compound  symmetry  case  lab value  functional  result
Pb2ZrTiO6  P4/mmm  at 12 GPa  -  PBE  a 4.012 Å; unit-cell parameter c 7.946 Å; density 8.431 g/cm^3; mean nearest-neighbor separation 2.122 Å; shortest bond length from Pb to its first coordination sphere 2.756 Å; largest Pb–ligand distance in the first coordination shell 2.893 Å
beta-tin-type InSb  -  -  InSb (F-43m): density 5.775 g/cm³ (298 K)  PBEsol  a 5.810 Å; unit-cell parameter c 3.163 Å; density 7.359 g/cm^3; mean nearest-neighbor separation 3.011 Å; shortest bond length from In to its first coordination sphere 3.011 Å; largest In–ligand distance in the first coordination shell 3.163 Å